Calculated properties

Sr9O7 in P-3m1 / r2SCAN+rVV10 / calculated E_g 0.0 eV
Mn2GeSi in P21 / r2SCAN meta-GGA / calculated E_g 0.0 eV